Computed values

Calculations on an isolated neutral Be–K atom pair (lowest electronic state found, classical scattering by the repulsive part of the potential, by centre-of-mass energy) with scalar-relativistic Hartree-Fock (remark: not checked against measurements) yield a σ_MT(E = 100 eV) of 2.05 Å², a σ_MT(E = 300 eV) of 0.930 Å², a σ_MT(E = 1000 eV) of 0.351 Å² and a σ_MT(E = 3000 eV) of 0.123 Å².

With transition-state theory on optB88-vdW//r2SCAN+rVV10, we obtain for the reaction NH2* + CF3COOH → O2CCF3* + NH3 on amorphous Si3N4, surface groups: 4.3 NH2/nm² + 4.3 NH/nm² (1.16 nm² cell, gas at 10 Pa) (remark: r2SCAN+rVV10 missed its lab check on sticking probabilities; its edge-sharing tetrahedra may be unusually reactive; one patch of a glass that a learned potential made; the slab has a lower form) a log10 of the net rate per site in s⁻¹ at 150 °C, ignoring competing reactions of 3.5, a log10 of the net rate per site in s⁻¹ at 250 °C, ignoring competing reactions of 2.7, a log10 of the net rate per site in s⁻¹ at 350 °C, ignoring competing reactions of 2.2 and a log10 of the net rate per site in s⁻¹ at 450 °C, ignoring competing reactions of 1.8.

Calculations on the O2 interstitial in amorphous In-Ga oxide with a cation ratio of In:Ga = 1:2 (at a site beside a void where it rests at charge 0 as a triplet O2 molecule, with O bonded to no metal, and O bonded to no metal, Fermi level at the conduction band minimum, against O2 gas) with HSE06 (relaxed in HSE06) (remark: a learned potential made the glass; not checked against measurements, and a related check on crystals missed; without dispersion; one site in one model) yield a formation energy at charge 0 of 1.92 eV, a formation energy at charge -1 of 0.42 eV and a formation energy at charge -2 of -0.24 eV.

Calculations on NH3 + SiF(OH)2(OSiH3) → SiF(OH)2(NH2) + SiH3(OH) (in water) (undissociated molecules at 1 mol/L in pure water, no explicit solvent) with LC-ωPBE-D3(BJ)/SMD//B3LYP-D4 (remark: checked against only a few measurements) yield a G(products) − G(reactants) at 25 °C of 42.0 kJ/mol.

Calculations on interstitial C at the Σ9 (221)[1-10] symmetric tilt grain boundary in fluorite CoSi2 (2.36 solute atoms per nm²) with r²SCAN yield a shortest C–Si interatomic distance of 1.85 Å, a shortest C–Co interatomic distance of 1.88 Å, a net atomic charge of the C solute from Bader analysis of -2.31 e and a change in grain boundary normal expansion with respect to the clean boundary of 0.15 Å.

With a collision-limit estimate on PBE0-D3(BJ), we obtain for the gas-phase reaction Mo(C2H4)(CO)5 → Mo(C2H4)(CO)4 + CO (remark: not checked against measurements) a log10 of the upper limit to the high-pressure-limit rate constant (s⁻¹) at 200 °C of 2.0, a log10 of the upper limit to the high-pressure-limit rate constant (s⁻¹) at 300 °C of 4.8 and a log10 of the upper limit to the high-pressure-limit rate constant (s⁻¹) at 400 °C of 6.8.

With r²SCAN, we obtain for an O vacancy near the interface of amorphous SiO2 on amorphous InGaZnO4 (1.2 Å into the amorphous InGaZnO4 from interface 2) (remark: one site in one model; the glass itself may hold the carrier; includes a wider rearrangement of the stack; a lower structure may be missing; the same calculation in HSE06 missed its lab check) a (+2/0) charge transition level above the VBM of amorphous InGaZnO4 of 1.31 eV.

With HSE06 (relaxed in HSE06), we obtain for an O2_i molecule in a-In-Ga-Zn-O at an In:Ga:Zn atomic ratio of 2:3:1 (at a site beside a void where it rests at charge 0 as a triplet O2 molecule, with O bonded to no metal, and O bonded to Zn at 2.21 Å) (remark: a learned potential made the glass; not checked against measurements, and a related check on crystals missed; one site in one model; the glass itself moved as HSE06 relaxed it) a (-1/-2) level's depth below the conduction band minimum of 0.56 eV.